First-principles data

At the PBEsol+DMFT level, TaW<sub>3</sub>Ru<sub>2</sub> (Cmmm) shows a computed bandgap of 0.00 eV.

At the DFT (PBEsol) level, YScCTe (P6<sub>3</sub>mc) (remark: without LO-TO splitting) shows a highest Γ-point phonon frequency of 463 cm⁻¹.

At the MS2 level, K<sub>2</sub>GeH<sub>6</sub> (Fm-3m) shows a computed direct gap E<sub>g</sub>,dir of 1.926 eV.

According to DFT-LDA, HfSn2S3Se3 (R3) (remark: doubtful: it includes the strain energy of another functional's geometry) has an enthalpy of formation of -0.71 eV atom⁻¹.